Simulation summary

Calculations on AlInGa2N2As2 (Pm) with HISS yield an energy of mixing ΔE$_{mix}$ (reference states: InGaNAs and AlGaNAs, both in space group Pmc21) of 27.93 meV/atom.
Calculations on Ca8SeSTe6 (Pmm2) with DFT (r2SCAN) yield an effective mass of electrons of 0.53 m0.
With HSE06+BSE, we obtain for Al$_2$B$_3$N$_5$ (Imm2, orthorhombic) a refractive index at 589 nm including excitonic effects of 2.193.
Calculations on MoZnAl$_2$ (I-4m2, tetragonal) with DFT-PBEsol yield an average DOS within approximately ±0.2 eV of the Fermi level of 0.139 states/eV per atom, an arithmetic mean of the Voigt and Reuss shear moduli of 107.2 GPa, a VRH-averaged elastic modulus E of 259.9 GPa, an elastic modulus C$_{11}$ of 262.4 GPa, an elastic modulus C$_{12}$ of 133.8 GPa and an elastic modulus C$_{13}$ of 66.23 GPa.